Calculated properties

HSE06 on r2SCAN geometries run on InGaZnO₄ (amorphous, low density, 5.24 g/cm³), O atom (bonded to 2 In and 1 Zn; 2.79 Å from the defect) at an O vacancy holding one H (charge -1; as H on metal; the missing O was bonded to 1 In, 2 Ga and 1 Zn; nearest metals Zn at 1.6 Å, In at 2.0 Å, Ga at 2.3 Å, In at 3.2 Å and Ga at 3.4 Å) (remark: such values missed their lab check; a learned potential made the glass; it may ionize in a larger cell; metals trap two of the electrons, and in HSE06 such forms are almost never as stable as charge +1) finished: ¹⁷O quadrupole coupling C_Q (eQV_zz/h) = 4.65 MHz
PBEsol on HSE06 geometries run on c-Si, defect pair of a substitutional platinum impurity and a substitutional arsenic impurity, charge 0, spin 1/2, about Cs symmetry, nucleus: Si with 4 Si at 2.35 to 2.39 Å, 3.79 Å from the atom with the most spin, mean of 2 alike finished: Voronoi spin population of the atom = 0.023 electrons
harmonic transition-state theory on optB88-vdW//rev-vdW-DF2 run on elementary step Al(C₂H₅)₂Br* + * → Al(C₂H₅)₂* + Br* on Al₃Ti(110) with Al termination (remark: the same calculation in rev-vdW-DF2 missed its lab check on barriers; only an estimate, as no saddle converged; a reactant or product has no intact minimum) finished: log10(k_rev/s⁻¹) at 300 °C, per site at unit coverages = 11.7
PBEsol (partly with r2SCAN force constants) + T-matrix and Boltzmann transport run on zinc-blende GaAs (space group F-43m), Be on Ga's site, charge -1, no free-carrier scattering, 1e20 defects/cm³ (remark: the same calculation in r2SCAN missed its lab check on dopants that give free carriers; the defect's scattering is probably a little low) finished: avg. phonon-defect scattering rate (ΔIFC only, f = 0.5 THz) = 0.0027 ns⁻¹, avg. phonon-defect scattering rate (ΔIFC only, f = 1 THz) = 0.064 ns⁻¹, avg. phonon-defect scattering rate (ΔIFC only, f = 1.5 THz) = 0.65 ns⁻¹, avg. phonon-defect scattering rate (ΔIFC only, f = 2 THz) = 6.4 ns⁻¹, avg. phonon-defect scattering rate (ΔIFC only, f = 3 THz) = 15 ns⁻¹, avg. phonon-defect scattering rate (ΔIFC only, f = 4 THz) = 4.4 ns⁻¹